| Formula | Method | Result |
|---|---|---|
| junction between InGaP (18.75% In) and InGaP (31.25% In) on In$_{0.4375}$Al$_{0.5625}$P(001) | HSE06+SOC | conduction band offset E$_c$(In$_{0.3125}$Ga$_{0.6875}$P) − E$_c$(In$_{0.1875}$Ga$_{0.8125}$P) 0.068 eV; valence band offset E$_v$(In$_{0.1875}$Ga$_{0.8125}$P) − E$_v$(In$_{0.3125}$Ga$_{0.6875}$P) 0.041 eV; calculated bandgap of In$_{0.1875}$Ga$_{0.8125}$P 1.859 eV; calculated bandgap of In$_{0.3125}$Ga$_{0.6875}$P 1.968 eV |
| Si0.84375Ge0.15625/Si0.625Ge0.375 on Si(001) | HSE06+SOC | conduction band offset E$_c$(Si$_{0.625}$Ge$_{0.375}$) − E$_c$(Si$_{0.84375}$Ge$_{0.15625}$) 0.082 eV; valence band offset E$_v$(Si$_{0.84375}$Ge$_{0.15625}$) − E$_v$(Si$_{0.625}$Ge$_{0.375}$) -0.227 eV; calculated bandgap of Si$_{0.84375}$Ge$_{0.15625}$ 1.001 eV; calculated bandgap of Si$_{0.625}$Ge$_{0.375}$ 0.856 eV |